crystal & space group & functional & remark & enthalpy of mixing ΔH$_{mix}$ from the C2/m end members Tl$_2$ZrCl$_4$Br$_2$ and Tl$_2$ZrCl$_4$I$_2$ [meV per atom] \\
\hline
ZrTl$_2$Cl$_4$IBr & Cm & WC & doubtful: it includes the strain energy of another functional's geometry & 1.082 \\